Calculated properties

Within r2SCAN on r2SCAN+rVV10 geometries, a surface Ru atom (bonded to 9 Ru, and to O and C of the adsorbate; level with the adsorbate-free surface's top heavy atom; one of 2 alike) beside the adsorbed product of the step W(CO)5* → W(CO)4* + CO* (earlier: W(CO)6 dissociates at its bond to CO) on clean Ru(0001) surface (surface concentration Γ = 0.99 nm⁻²) (remark: the product may have lower forms) is found to have a Bader atomic charge q(Ru) in the electronic ground state of 0.18 e and a q_Bader(Ru) with the core hole (hole charge included) of -0.11 e.